C4H2N2O4 (space group P21/c), at 6 GPa by SevenNet-0+D3(BJ) (machine-learned potential) (remark: without LO-TO splitting) => ω_max(Γ) 2978 cm-1